{"compound": "tetragonal (P42/nmc) ZrO2 with Ga on 12.5% of the cation sites and compensating vacancies on 3.12% of the O sites", "system": "clamped to the polar phase's (111) plane at 0% biaxial strain, in its own lowest orientation, one quasi-random Zr28Ga4O62 cell", "method": "HSE06 on r2SCAN+rVV10 geometries", "remark": "not checked against measurements; the tetragonal cell is distorted, and is tetragonal only on average", "computed band gap (counting any defect levels) [eV]": 5.38}
{"compound": "O interstitial near the amorphous Al₂O₃/amorphous SiO₂ interface", "system": "2.0 Å from interface 1 inside amorphous Al₂O₃, coordinated by 1 Al + 1 O in the +1 charge state and by 3 Al in the -2 state, Fermi level at the a-Al₂O₃ valence-band maximum, isolated O₂ molecule as reference", "method": "HSE06", "remark": "one site in one model; includes a wider rearrangement of the stack; not converged with the cell's size; not checked against measurements", "formation energy (charge 0) [eV]": 0.59}
{"compound": "acetic acid adsorbed on bare tetragonal W2N(001), of the β-Mo2N type", "system": "coverage 0.68 per nm², intact", "method": "r2SCAN+rVV10", "remark": "the surface is metastable, as it has a lower form; at best metastable, as a reacted form is lower in r2SCAN+rVV10", "net Bader charge on the adsorbate [e]": -1.06, "work function change on adsorption [eV]": -0.11}
{"compound": "Ta diffusion along the Σ3 (111)[1-10] symmetric tilt grain boundary in fcc Cu", "method": "RPBE", "remark": "the same calculation in r2SCAN missed its lab check", "migration barrier of the pair of substitutional Ta and a vacancy on Cu sites (along [1-10]) [eV]": 0.79, "migration barrier of the pair of substitutional Ta and a vacancy on Cu sites (along [11-2]) [eV]": 0.79}
{"compound": "non-crystalline In-Zn oxide of metal composition In:Zn = 5:1", "system": "In atom (bonded to 6 O at 2.13 to 2.46 Å), defect-free, melt-quenched sample 7", "method": "r²SCAN", "remark": "such values missed their lab check, which had only other elements; a learned potential made the glass", "quadrupole coupling C_Q of ¹¹⁵In [MHz]": 187, "field-gradient asymmetry η": 0.51}
{"compound": "amorphous InGaZnO4 with 6.9 OH per nm²", "system": "N atom (in C12H29N3Ta; bonded to C and Ta) of the adsorbed product of the step O-H* + Ta(NtBu)(NEt2)3 → O-Ta(NtBu)(NEt2)2* + HNEt2, coverage 0.86 per nm²", "method": "r2SCAN ΔSCF on r2SCAN+rVV10 geometries", "remark": "its lab check passed, but had no case like this; one small patch, and a learned potential made the glass; the surface is metastable, as it has a lower form; the product may have lower forms", "core-level N 1s binding energy (from the vacuum level of the adsorbate-free surface, calibrated to one measured line) [eV]": 401.05}
{"compound": "amorphous In-Ga-Zn oxide (In:Ga:Zn = 3:2:1)", "system": "In atom (with a share of the trapped electrons; neighbours O at 2.11, 2.12, 2.21, 2.48 and 2.48 Å; nearest metal In at 3.02 Å; 4.49 Å from the defect) at an O vacancy holding one H (charge -1; as H on metal; the missing O was bonded to 2 In, 1 Ga and 1 Zn; nearest metals Zn at 1.8 Å, Ga at 2.0 Å, In at 2.2 Å, In at 2.6 Å and In at 3.3 Å)", "method": "r2SCAN ΔSCF", "remark": "not checked against measurements; a learned potential made the glass; it may ionize in a larger cell; metals trap two of the electrons, and in HSE06 such forms are almost never as stable as charge +1; includes a lasting rearrangement of the glass; without the cell's charged background, about 0.2 eV higher per unit of positive charge", "core-level In 3d binding-energy shift (relative to its element's mean in the defect-free film) [eV]": -0.56}
{"compound": "oxygen vacancy in amorphous In–Sn–Zn–O (In:Sn:Zn = 1:1:1)", "system": "mean over sites, Fermi level at the conduction band minimum, against ½O₂", "method": "DD-PBE0", "remark": "a learned potential made the glass; not checked against measurements; some of its traps are shallow in r2SCAN, and may ionise in a larger cell", "formation energy (charge 0) [eV]": 3.39}
{"compound": "bare TiO₂ anatase (001)", "system": "etch step *Ti + *OH + HCl(g) → *Ti-Cl + H2O(g) (HCl turning OH into H2O; once the site has reacted with 1 HCl), in-plane supercell area: 1.28 nm2", "method": "rev-vdW-DF2//r2SCAN+rVV10", "remark": "not checked against measurements; a higher saddle may lie on the way; a lower path may exist; a spin crossing wasn't calculated; the path doesn't form the gaseous product; the saddle covers only a later part of the step; the surface is metastable, as it has a lower form", "activation barrier (from the adsorbed state) [eV]": 0.12, "transition-state energy (relative to the separated reactants) [eV]": -0.16}
{"compound": "clean AlSb(110)", "system": "reaction Sb(CH3)3(g) → Sb(CH3)2* + CH3* (dissociative adsorption; Sb(CH3)2 goes to the Sb atom and CH3 to the Al atom) at two bonded surface atoms (bare Al and bare Sb), 1.61 nm² cell", "method": "rev-vdW-DF2//r2SCAN+rVV10", "remark": "r2SCAN+rVV10 missed its lab check on barriers; a higher saddle may lie on the way", "activation barrier (from the adsorbed state) [eV]": 1.56, "transition-state energy (relative to the separated reactants) [eV]": 0.55, "reverse barrier [eV]": 2.04}
{"compound": "pseudomorphic Al0.25Ga0.75N on GaN(0001)", "system": "N atom (bonded to 4 Ga at 1.94 to 1.97 Å; 5.1 Å from the defect's centre; 1.0 Å into the Al0.25Ga0.75N from the interface at the Ga face (0001) of GaN) at an N vacancy (charge +1; 6.1 Å into the Al0.25Ga0.75N from the interface at the Ga face (0001) of GaN) in a stack", "method": "PBEsol ΔSCF on HSE06 geometries", "remark": "atoms' shifts narrowly missed their lab check; one small model of the interface; the alloy is an ordered stand-in", "core-level N 1s binding-energy shift (relative to the same atom without the defect) [eV]": 0.32, "initial-state part of the N 1s shift (relative to the same atom without the defect) [eV]": 0.35, "final-state (screening) part of the N 1s shift (relative to the same atom without the defect) [eV]": -0.03}
{"compound": "rutile GeO₂ (P42/mnm) with Cl/(Cl+O) = 2.08% (1.5×10²¹ cm⁻³)", "system": "periodic neutral impurities, r2SCAN lattice of the undoped host, spin-orbit coupling neglected", "method": "r²SCAN", "remark": "not checked against measurements", "dopant scattering potential for electrons (rms matrix element times cell volume, between states 0.73 Å⁻¹ apart and 1.54 eV from the band edge) [eV Å³]": 66}
{"compound": "beta-Ga₂O₃", "system": "Li_Ga–V_O center, charge 0, on the O site with 3 Ga at 1.84 to 1.94 Å and the Ga site with 4 O at 1.84 to 1.87 Å, atom: O with 2 Ga at 1.78 to 1.85 Å and 1 Li at 1.79 Å, 1.8 Å from the defect", "method": "PBEsol ΔSCF on r2SCAN geometries", "remark": "such values missed their lab check", "core-level O 1s binding-energy shift (relative to the same site in the perfect crystal) [eV]": -1.26, "core-level O 1s binding-energy shift (relative to the mean over O's sites in the perfect crystal) [eV]": -1.15}
{"compound": "hexagonal ZnO", "space_group": "P6₃mc", "system": "O vacancy at the threading screw (c-type) dislocation, [0001] Burgers vector, [0001] line, energetically preferred core among those found, defect–defect distance along the line 10.4 Å", "method": "r²SCAN", "remark": "this method missed its lab check in Si", "binding energy to the dislocation (positive if they attract, charge +2) [eV]": 2.62, "binding energy to the dislocation (positive if they attract, charge +1) [eV]": 2.43, "binding energy to the dislocation (positive if they attract, charge 0) [eV]": 1.59}
{"compound": "non-crystalline In-Ga oxide of metal composition In:Ga = 1:1", "system": "In atom (with a share of the trapped electrons; neighbours O at 2.08, 2.10, 2.15 and 2.20 Å; nearest metal In at 2.77 Å; 2.77 Å from the defect) at interstitial H (charge -1; as a hydroxyl; nearest metals Ga at 2.5 Å, In at 2.5 Å, In at 2.7 Å, In at 2.7 Å and In at 2.8 Å)", "method": "r2SCAN ΔSCF", "remark": "not checked against measurements; a learned potential made the glass; it may ionize in a larger cell; metals trap two of the electrons, and in HSE06 such forms are almost never as stable as charge +1; includes a lasting rearrangement of the glass; without the cell's charged background, about 0.2 eV higher per unit of positive charge", "core-level In 3d binding-energy shift (relative to its element's mean in the defect-free film) [eV]": -0.35}
{"compound": "Ir(111) surface with a 1/4 ML (2×2) oxygen overlayer in fcc hollow sites", "system": "N atom (bonded to 2 C and Si, and to Ir of the surface) of intact adsorbed SiH3(NMe2), 0.98 nm⁻² coverage", "method": "r2SCAN ΔSCF on r2SCAN+rVV10 geometries", "remark": "not checked against measurements; at best metastable, as a reacted form is lower", "core-level N 1s binding-energy shift (relative to N bonded to 2 C and Si in gaseous SiH3(NMe2), after adding the adsorbate-free surface's work function) [eV]": 0.44, "initial-state part of the N 1s shift (relative to N bonded to 2 C and Si in gaseous SiH3(NMe2), after adding the adsorbate-free surface's work function) [eV]": 3.25, "final-state (screening) part of the N 1s shift (relative to N bonded to 2 C and Si in gaseous SiH3(NMe2), after adding the adsorbate-free surface's work function) [eV]": -2.81}
{"compound": "bromine-exchanged hydroxylated α-Al₂O₃(0001) (15.3 bridging OH nm⁻², 10.2 nm⁻² of them replaced by Br)", "system": "in-plane supercell area: 1.37 nm2", "method": "HSE06//r2SCAN+rVV10", "remark": "a rebuilt layer, which a real surface needn't reach", "shift of the vacuum level from the unmodified surface (against the potential deep in the slab) [eV]": 3.08}
{"compound": "non-crystalline Ga-Zn oxide of metal composition Ga:Zn = 1:2", "system": "O atom (bonded to 2 Ga and 2 Zn; 2.92 Å from the defect) at an O vacancy holding one H (charge +1; as H on metal; the missing O was bonded to 1 Ga and 2 Zn; nearest metals Ga at 1.7 Å, Zn at 1.9 Å, Zn at 3.3 Å, Zn at 3.3 Å and Ga at 3.3 Å)", "method": "r²SCAN", "remark": "such values missed their lab check; a learned potential made the glass", "quadrupole coupling C_Q of ¹⁷O [MHz]": -5.08, "field-gradient asymmetry η": 0.66}
{"compound": "zircon-type ZrSiO₄", "system": "F_O–La_Zr center, charge +1, spin 1/2, about C1 symmetry, nucleus: Si with 4 O at 1.60 to 1.65 Å, 1.65 Å from the atom with the most spin", "method": "r2SCAN on HSE06 geometries", "remark": "the defect's images may have set the spin's place; the isotropic part lacks core polarization", "isotropic ²⁹Si hyperfine coupling a [MHz]": 23.6, "axial ²⁹Si hyperfine coupling b (A∥ = a + 2b) [MHz]": -0.70}
{"compound": "rocksalt-structured MgO/ZnO superlattice with (111) interfaces", "system": "3 + 1 cation planes per period, cell relaxed to zero stress, R3̄m", "method": "r2SCAN+rVV10", "remark": "not checked against measurements", "share of O in the valence band edge": 0.80, "share of Zn in the valence band edge": 0.19, "share of O in the conduction band edge": 0.49, "share of Zn in the conduction band edge": 0.32, "share of Mg in the conduction band edge": 0.19}
{"compound": "extra Ir atom in organosilicate glass (SiCOH) with CH₂ as a quarter of its bridges", "system": "charge state 0, averaged over cells", "method": "r²SCAN", "remark": "not checked against measurements; the glass is a bond-switching model; a saddle is unconfirmed; a lower path may be missing", "barrier to migrate 10 Å from its lowest site [eV]": 3.31}
{"compound": "water-only wet etch step on an oxidized W nitride surface (cluster WO₂(OH)-NHWO₂OH, W-N bond hydrolyzed)", "system": "hydrolysis in pure water, 3 additional explicit water molecules", "method": "ωB97M-V/SMD//B3LYP-D4", "remark": "this method missed its lab check; the metal has fewer neighbors than in many solids, so may react far more easily than its film; the metal may hold too few waters; ωB97M-V's barriers on metals are below measured ones; forms with a further bridge, which can be much lower, were left out", "Gibbs energy barrier at 25 °C (largest rise from the reactants or any minimum reached first) [kJ/mol]": 26.9, "log10 of the Eyring rate per bond in s⁻¹ (25 °C, in pure water)": 8.1}
{"compound": "pre-reaction complex for the gas-phase abstraction reaction Al(C₂H₅)₃ + CF₃ → Al(C₂H₄)(C₂H₅)₂ + CHF₃", "system": "spin-1/2 state", "method": "PBE0-D3(BJ)//ωB97X-D3(BJ)", "remark": "not checked against measurements", "enthalpy at 298 K relative to the separated reactants [kJ/mol]": -7.2}
{"compound": "reaction NiCl2* + SiH3* → NiCl* + SiH3Cl* on Ni/Si-terminated NiSi(010) (axes b < a < c)", "method": "harmonic transition-state theory on optB88-vdW//rev-vdW-DF2", "remark": "the same calculation in rev-vdW-DF2 missed its lab check on barriers; a pose with a barely broken bond is lower", "log10 of the forward rate constant in s⁻¹ (200 °C, per site at unit coverages)": 7.7, "log10 of the forward rate constant in s⁻¹ (300 °C, per site at unit coverages)": 8.4, "log10 of the forward rate constant in s⁻¹ (400 °C, per site at unit coverages)": 8.9}
{"compound": "bare Al(111)", "system": "C atom (in C2H6Ga; bonded to 3 H and Ga; one of 2 alike) of the adsorbed product of the step GaMe3 → GaMe2* + Me*, coverage 0.91 per nm²", "method": "RPBE ΔSCF on r2SCAN+rVV10 geometries", "remark": "its lab check passed, but had no case like this; the product may have lower forms", "core-level C 1s binding energy (from the Fermi level, calibrated to one measured line) [eV]": 283.50}
{"compound": "thermal ALD of CoSi2 on Co/Si-terminated CoSi2(110) from Co2(CO)8, then SiH2I2", "system": "doses: 10 Pa for 2 s then 100 Pa for 10 s, with 5 s purges", "method": "a mean-field microkinetic model on rev-vdW-DF2 (worse than guessing on published processes)", "remark": "this model missed its lab check; growth from the precursor alone may be false; the model has no sink for the precursor's carbon, so any that stays limits growth; unlimited, CVD-like growth from an endless supply of gas, off the film's composition, with solid C favoured", "net Co growth per cycle (300 °C) [atoms/nm²]": 5.4, "net Si growth per cycle (300 °C) [atoms/nm²]": 0.0054, "net Co growth per cycle (400 °C) [atoms/nm²]": 58, "net Si growth per cycle (400 °C) [atoms/nm²]": 0.25}
{"compound": "amorphous indium gallium zinc oxide (In:Ga:Zn = 1:4:1 in atomic ratio) with interstitial oxygen", "system": "avg. over sites", "method": "HSE06 + transition-state theory with r2SCAN prefactors", "remark": "a learned potential made the glass; not checked against measurements; it may sooner change its charge at most sites; a lower hop is often missed", "log10 of the lowest-barrier hop's rate per second (charge 0, the O-O bond passes to another pair of O, at 100 °C)": -5.8, "log10 of the lowest-barrier hop's rate per second (charge 0, the O-O bond passes to another pair of O, at 250 °C)": -0.4, "log10 of the lowest-barrier hop's rate per second (charge 0, the O-O bond passes to another pair of O, at 400 °C)": 2.6}
{"compound": "uncoated hexagonal La₂O₃ (0001)", "system": "ordered monolayer of the thiol C6H6S (R-SH → RS* + H*, R = phenyl, H* on a surface anion), areal density 2.99 nm⁻², 2-molecule supercell", "method": "rev-vdW-DF2", "remark": "this kind of calculation missed its lab check; such tilts were far too large; includes a rearrangement of the surface", "mean tilt of the tails from the surface normal [degrees]": 52.5}
{"compound": "zinc-blende GaAs", "space_group": "F-43m", "system": "Si on As's site next to interstitial Li, charge 0, C3v symmetry, local vibrational mode: the highest of 4, shared by the defect's Si and Li", "method": "PBEsol at r2SCAN's lattice", "harmonic wavenumber (64-site cell, one k-point) [cm-1]": 441}
{"compound": "reaction Ru(tmm)(CO)3* → Ru(CH2C(CH)CH2)(CO)3* + H* on Al-terminated RuAl(100) precovered with 14.9 Al per nm²", "system": "1.61 nm² cell, tmm: trimethylenemethane", "method": "rev-vdW-DF2", "remark": "this method missed its lab check on clean surfaces' barriers; the surface itself rearranges; an adsorbed state may be short-lived; the layer is metastable; a lower path, on which other bonds change too, may exist", "activation barrier from the adsorbed reactant [eV]": 2.19}
{"compound": "gas-phase dissociation TiCl3(Me-amd)⁺ → TiCl2(Me-amd) + Cl⁺", "system": "Me-amd: N,N'-dimethylacetamidinato", "method": "ωB97M-V//ωB97X-D3(BJ)", "remark": "not checked against measurements", "dissociation energy at 0 K [eV]": 7.96}
{"compound": "the reaction Co(CO)4* → Co(CO)3* + CO* on Al/Co-terminated CoAl(110) precovered with 4.4 H per nm²", "system": "0.91 nm² cell", "method": "optB88-vdW//rev-vdW-DF2", "remark": "the same calculation in rev-vdW-DF2 missed its lab check on clean surfaces' barriers", "energy of the transition state relative to the gas-phase reactant [eV]": -3.63}